Calculated properties

freestanding (011)-oriented ZrO<sub>2</sub> thin film 8 cation layers thick, cut from the ferroelectric orthorhombic Pca2_1 phase, polar axis along c, 3 NH<sub>3</sub> adsorbed on each surface per 38 Å² cell; r²SCAN+rVV10 (remark: not checked against measurements; includes the effect of the field from its faces' net charge; the bare film is only metastable; it may have no barrier to the lower form; only metastable); energy change from the bare film (per NH3 taken up, negative if favorable) -1.096 eV
amorphous InZnO_x (In/Zn = 1/2), Zn atom (neighbours O at 1.87 and 1.90 Å; nearest metal Zn at 2.64 Å; 2.28 Å from the defect) with the most spin in its sphere at an O vacancy holding one H (charge 0; as H on metal; the missing O was bonded to 1 In and 3 Zn; nearest metals Zn at 2.0 Å, Zn at 2.3 Å, Zn at 2.3 Å, In at 2.4 Å and Zn at 2.7 Å); LAK on r²SCAN geometries (remark: not checked against measurements; a learned potential made the glass; it may ionize in a larger cell; the isotropic part lacks core polarization; this form is never the stable one in HSE06); isotropic ⁶⁷Zn hyperfine coupling 303 MHz; principal ⁶⁷Zn hyperfine value (smallest in size) 289 MHz; principal ⁶⁷Zn hyperfine value (middle in size) 296 MHz; principal ⁶⁷Zn hyperfine value (largest in size) 322 MHz
cubic ordered AlSb<sub>0.125</sub>As<sub>0.875</sub> [F-43m, #216], point defect P<sub>Al</sub>, site 16e of an ordered alloy, neighbours 3×As and 1×Sb, ⟨d⟩ = 2.49 Å, most favourable growth regime, elemental-referenced chemical potentials of -0.95 eV (P) and -0.54 eV (Al); r²SCAN with HSE06 band edges (remark: not checked against measurements); formation energy with Fermi level at valence band top (charge +2) 1.45 eV; formation energy with Fermi level at valence band top (charge +1) 2.10 eV; formation energy with Fermi level at valence band top (charge 0) 3.16 eV; formation energy with Fermi level at valence band top (charge -1) 5.11 eV; formation energy with Fermi level at valence band top (charge -2) 7.10 eV; formation energy with Fermi level in mid gap 2.92 eV
gas-phase dissociative ionization e⁻ + BMe2(SiMe3) → BMe2⁺ + SiMe3 + 2 e⁻; ωB97M-V//ωB97X-D3(BJ) (remark: not checked against measurements); thermochemical threshold energy at 0 K 9.58 eV
c-boron nitride, nearest-neighbor Mg<sub>B</sub>–H<sub>i</sub> pair, charge 0, nearly C3v symmetry, atom: the defect's H, with 1 N as neighbours; r2SCAN; single-atom (Einstein) wavenumber (stiffest axis, with all other atoms held) 3511 cm-1; single-atom (Einstein) wavenumber (middle axis, with all other atoms held) 1073 cm-1; single-atom (Einstein) wavenumber (softest axis, with all other atoms held) 1064 cm-1
amorphous mixed oxide of indium, gallium and zinc in the atomic proportions 2:1:3, O atom (of a hydroxyl; neighbours Zn at 2.07 Å (which has 4 O), In at 2.18 Å (6 O), In at 2.38 Å (5 O); H at 0.972 Å; 0.97 Å from the defect) at interstitial H (charge -1; as a hydroxyl; nearest metals Zn at 2.5 Å, In at 2.5 Å, Zn at 2.5 Å, Zn at 2.6 Å and In at 2.7 Å); r2SCAN (remark: such values missed their lab check; a learned potential made the glass; it may ionize in a larger cell; metals trap two of the electrons, and in HSE06 such forms are almost never as stable as charge +1); quadrupole coupling C_Q of ¹⁷O -6.00 MHz; field-gradient asymmetry η 0.24
one Si atom on free-standing graphene with a divacancy rebuilt as three pentagons and three heptagons; RPBE-D3(0) on r²SCAN+rVV10 geometries (remark: barely checked against measurements); binding energy (at its deepest site, against the free atom, positive if bound) 2.74 eV; energy relative to an adatom on the pristine sheet (at its deepest site) -2.31 eV
underdense amorphous InGaZnO<sub>4</sub> of density 5.24 g/cm³, In atom (neighbours O at 2.08, 2.12 and 2.14 Å; nearest metal Zn at 3.08 Å; 2.92 Å from the defect) with the most spin in its sphere at an O vacancy holding one H (charge 0; as H on metal; the missing O was bonded to 2 Ga and 1 Zn; nearest metals Ga at 1.8 Å, Ga at 1.8 Å, In at 3.0 Å, Zn at 3.1 Å and Zn at 4.0 Å); HSE06 on r²SCAN geometries (remark: a learned potential made the glass; this form is never the stable one in HSE06); net s spin on the atom (in its PAW sphere) 0.257 electrons; net p spin on the atom (in its PAW sphere) 0.104 electrons; net d spin on the atom (in its PAW sphere) -0.002 electrons
aluminium nitride (AlN), nearest-neighbor C<sub>N</sub>–Hf<sub>Al</sub> pair, charge-state-specific ground-state geometry; r2SCAN (remark: not checked against measurements); lowest principal value of the elastic dipole (positive if it expands the crystal) (charge -1, Fermi level at the valence band top) 8.0 eV; middle principal value of the elastic dipole (positive if it expands the crystal) (charge -1, Fermi level at the valence band top) 22.7 eV; highest principal value of the elastic dipole (positive if it expands the crystal) (charge -1, Fermi level at the valence band top) 23.8 eV
amorphous mixed oxide of indium, gallium and zinc in the atomic proportions 1:1:2, Zn atom (bonded to 4 O; to 5 O without the defect; 2.42 Å from the defect) at an O vacancy (charge +2; the missing O was bonded to 1 In, 1 Ga and 1 Zn; nearest metals In at 2.2 Å, Ga at 2.3 Å, Zn at 2.4 Å, Zn at 3.2 Å and Zn at 3.3 Å); r2SCAN (remark: such values missed their lab check; a learned potential made the glass); quadrupole coupling C_Q of ⁶⁷Zn 19.6 MHz; field-gradient asymmetry η 0.82
amorphous GaZnO_x (Ga/Zn = 5/1), Ga atom (bonded to 4 O at 1.85 to 1.95 Å), quenched structure 5, no defects; HSE06 on r²SCAN geometries (remark: such values missed their lab check; a learned potential made the glass); quadrupole coupling C_Q of ⁷¹Ga 30.4 MHz
cubic equiatomic cobalt-iron (CoFe) [Pm-3m, #221], sheared along [001] on (110), cell otherwise free to relax; r2SCAN (remark: past the first instability in PBEsol); true shear stress (at 21% shear strain) 21.1 GPa; true shear stress (at 24.5% shear strain) 21.5 GPa; true shear stress (at 28% shear strain) 21.2 GPa; true shear stress (at 31.5% shear strain) 20.3 GPa
transition state of the gas-phase ligand exchange WH2Cp2 + Al(C2H5)3 → WH(C2H5)Cp2 + AlH(C2H5)2, on the singlet potential energy surface; ωB97X-D3(BJ); Al-H distance (forming bond) 1.62 Å; Al-H Mayer bond order (forming bond) 0.68
SiH2I adsorbed on Si-terminated IrSi(011) (axes b < a < c) precovered with 5.1 F per nm², 1.57 nm² cell; rev-vdW-DF2 (remark: a bond is so stretched that an adsorbate may be little more than its pieces; an adsorbed state may be short-lived); net Bader charge on the adsorbate 1.08 e; work function change on adsorption -0.63 eV; highest harmonic wavenumber of the adsorbate 2172 cm-1
bixbyite diindium trioxide, point defect Rh<sub>In</sub>, 6-fold O-coordinated In site, mean distance 2.18 Å, total magnetic moment 2 μB for q = +2 and 1 μB for q = +1; HSE06 + one-dimensional multiphonon theory (remark: the carrier changes its orbital on the way; the host also self-traps holes; from an extrapolated curve; the repulsion is overstated; such values missed their lab check badly, and real capture can be far faster); direct multiphonon capture cross-section at 300 K (hole capture at charge +1) 1e-21 cm²; direct multiphonon capture cross-section at 150 K (hole capture at charge +1) 2.2e-23 cm²; direct multiphonon capture cross-section at 450 K (hole capture at charge +1) 6e-21 cm²; direct multiphonon capture coefficient at 300 K (hole capture at charge +1) 5.3e-15 cm³/s; activation energy of the capture cross-section near 300 K (hole capture at charge +1) 0.12 eV
reactant complex of the gas-phase reaction Ru(cyclo[CHCHCHCHN])(EtCp) + SiH(OSiH3)3 → RuH(cyclo[CHCHCHCHN]) + Si(OSiH3)3(cyclo[C(CH2CH3)CHCHCHCH]), singlet; second reactant: a molecular model of a hydride; surface modeled: silica; ωB97X-D3(BJ); Si-C distance (bond that the reaction forms) 4.62 Å; Si-C Mayer bond order (bond that the reaction forms) 0.00
transition state of the gas-phase abstraction Ir(acac)(cod) + CH3 → Ir(cyclo[CH2CH2CHCHCH2CHCHCH])(acac) + CH4, doublet path; acac: acetylacetonate, cod: 1,5-cyclooctadiene; ωB97X-D3(BJ); C-H distance (breaking bond) 1.28 Å; C-H Mayer bond order (breaking bond) 0.55; C-H distance (forming bond) 1.43 Å; C-H Mayer bond order (forming bond) 0.49
bare 2×2 adatom–rest-atom reconstructed (111) face of Si, Br atom (bonded to Si of the surface) of reacted HBr (split into Br (on Si) and H (on Si)), surface coverage 0.65 nm⁻²; r²SCAN ΔSCF on r²SCAN+rVV10 geometries (remark: not checked against measurements; the real surface's full reconstruction is left out; other products may be lower); core-level Br 3d5/2 binding-energy shift (relative to Br bonded to H in gaseous HBr) -3.46 eV; initial-state part of the Br 3d5/2 shift (relative to Br bonded to H in gaseous HBr) -0.42 eV; final-state (screening) part of the Br 3d5/2 shift (relative to Br bonded to H in gaseous HBr) -3.04 eV
amorphous mixed oxide of indium, gallium and zinc in the atomic proportions 1:2:1, O atom (bonded to 1 In and 2 Ga; to 1 In, 2 Ga and 1 Zn without the defect; 2.66 Å from the defect) at an O vacancy holding one H (charge +1; as H on metal; the missing O was bonded to 2 In, 1 Ga and 1 Zn; nearest metals Zn at 2.0 Å, In at 2.2 Å, In at 2.3 Å, Ga at 2.5 Å and In at 3.3 Å); r2SCAN (remark: such values missed their lab check; a learned potential made the glass); quadrupole coupling C_Q of ¹⁷O 4.11 MHz; field-gradient asymmetry η 0.67
polar Pca2₁ phase of Hf<sub>0.5</sub>Zr<sub>0.5</sub>O<sub>2</sub> with 3.12 cat.% Sr and compensating vacancies on 1.56% of O sites, (111) film, 0% biaxial strain, Zr<sub>16</sub>Hf<sub>15</sub>SrO<sub>63</sub> SQS cell, homogeneous polarization switching via Pbcm with O crossing the cation planes; r²SCAN+rVV10; mean travel of the anions relative to the cations 0.689 Å; effective charge of an anion over its travel -2.02 e
CF<sub>4</sub> on clean InP(110), molecular adsorbate, areal density 0.68 nm⁻²; r²SCAN+rVV10; shortest nonbonded distance from adsorbate F to surface In 2.84 Å; largest change in C-F bond length on adsorption 0.018 Å
zinc blende Si<sub>0.5</sub>Ge<sub>0.5</sub>, nearest-neighbor V<sub>Ge</sub>–O<sub>i</sub> pair, an ordered alloy, charge 0, C2v symmetry, local vibrational mode: the 2nd highest of 5, mostly of atoms other than the defect's O; r2SCAN; isotope shift of the harmonic wavenumber (¹⁸O in place of ¹⁶O at the defect's O) -2.6 cm-1
gaseous SnS2, name: tin disulfide; G0W0@ωB97X-D3(BJ)//ωB97X-D3(BJ) (remark: not checked against measurements); binding energy of occupied level 2 (counted from the highest, with levels of like energy grouped) 10.8 eV; binding energy of occupied level 3 (counted from the highest, with levels of like energy grouped) 11.8 eV; binding energy of occupied level 4 (counted from the highest, with levels of like energy grouped) 14.8 eV; binding energy of occupied level 5 (counted from the highest, with levels of like energy grouped) 21.3 eV; binding energy of occupied level 6 (counted from the highest, with levels of like energy grouped) 21.8 eV
freestanding (010)-oriented Hf<sub>0.5</sub>Zr<sub>0.5</sub>O<sub>2</sub> thin film 6 cation layers thick, cut from the ferroelectric orthorhombic Pca2_1 phase, polar axis c, Hf and Zr in alternate planes, 2×1 cell, bare, doped with 2 La for Hf and 1 O vacancy per 53 Å² cell, dopants in the second cation layer; PBEsol on r²SCAN+rVV10 geometries (remark: the same calculation in r2SCAN+rVV10 missed its lab check; includes a move of the O vacancy to the surface; the doped film is only metastable with the dopants in the middle); segregation energy from the film's middle (negative if favorable) 0.009 eV per La
AlOF in amorphous form, ligand transfer F* + Al(C2H5)3 → C2H5* + AlF(C2H5)2, which hands C2H5 to a top Al atom (originally bonded to 4 F and 2 O), cell area 1.39 nm²; HSE06-D3(BJ)//r²SCAN+rVV10 (remark: not checked against measurements; one site of one small amorphous model; the starting site has a lower form); adsorption energy before reaction (negative if bound) -1.41 eV; reaction energy (from the separated reactants to the separated products) 0.12 eV; reaction energy (from the separated reactants to the adsorbed products, before desorption) -1.42 eV; desorption energy of the gaseous product 1.53 eV
amorphous InZnO_x (In/Zn = 1/1), In atom (with a share of the trapped electrons; neighbours O at 2.12, 2.23, 2.36 and 2.39 Å; nearest metal Zn at 2.63 Å; 1.79 Å from the defect) at an O vacancy with one H 4.1 Å away (charge -1; as H on metal; the missing O was bonded to 2 In and 2 Zn; the metals nearest to the vacant site are Zn at 1.6 Å, In at 1.8 Å, In at 2.5 Å, In at 3.1 Å and Zn at 3.3 Å); r2SCAN (remark: a learned potential made the glass; metals trap two of the electrons, and in HSE06 such forms are almost never as stable as charge +1); gain of s electrons in the atom's sphere (relative to the same atom without the defect) 0.17
gas-phase protolysis TaH2Cp2(OH) + H2O → TaHCp2(OH)2 + H2; r²SCAN-D4//ωB97X-D3(BJ) (remark: the same calculation in ωB97M-V missed its lab check on activation energies; part of the path wasn't followed, so the barrier may be higher); activation enthalpy at 298 K (from separated reactants, singlet path) 66.7 kJ/mol
hydroxylated α-Al2O3(0001), with 15.3 bridging OH per nm², reaction O-H* + Co(iPr-amd)2 → O-Co(iPr-amd)* + HiPr-amd (first ligand exchange; iPr-amd = N,N'-diisopropylacetamidinato), 1.37 nm² cell; RPBE//r²SCAN+rVV10 (remark: r2SCAN+rVV10 missed its lab check on barriers; the path ends above the lowest product, and the step's own rise may be far lower); overall barrier (largest rise from any state to a later one, desorption included) 3.10 eV
zinc telluride (ZnTe), point defect Ti<sub>Zn</sub>, charge-state-specific ground-state geometry; r2SCAN (remark: not checked against measurements); isotropic principal value of the elastic dipole (positive if it expands the crystal) (charge 0) 3.3 eV
magnesium monoxide (MgO), point defect Sc<sub>Mg</sub>, charge 0, spin 1/2, about D4h symmetry, nucleus: Sc with 6 O at 2.14 to 2.21 Å, part of the defect and with the most spin; r²SCAN on HSE06 geometries (remark: transition-metal guests' couplings missed their lab check; a mean over unlike nuclei or directions; another electronic state than HSE06's; not a gapped ground state in this method; the orbital term is left out, and may be large); isotropic ⁴⁵Sc hyperfine coupling a -61.4 MHz; axial ⁴⁵Sc hyperfine coupling b (A∥ = a + 2b) 16.2 MHz
the reaction Al(C2H5)2(EtCp)* → Al(C2H5)2* + (EtCp)* on Al-terminated Ni2Al3(10-11); harmonic transition-state theory on RPBE//rev-vdW-DF2; log10 of the backward rate constant in s⁻¹ (300 °C, per site at unit coverages) 8.6; log10 of the reaction probability per collision from the gas (300 °C) -1.7
gas-phase silylation Co(EtCp)2 + SiH4 → Co(EtCp)(SiH3) + EtCpH, EtCpH: 1-ethylcyclopentadiene; ωB97M-V//ωB97X-D3(BJ) (remark: not checked against measurements); reaction enthalpy at 298 K 141.0 kJ/mol; Gibbs energy of reaction at 100 °C and 1 bar 110.6 kJ/mol; Gibbs energy of reaction at 200 °C and 1 bar 103.2 kJ/mol; Gibbs energy of reaction at 300 °C and 1 bar 95.9 kJ/mol; Gibbs energy of reaction at 400 °C and 1 bar 88.8 kJ/mol